{"compound": "Sn4S5Se3", "space_group": "Cm", "system": "Cm ordering, 46% unlike pairs", "method": "PBE+D3(BJ)", "energy per atom referenced to the Cm-ordered phase with 33% unlike pairs [meV atom⁻¹]": -4.025}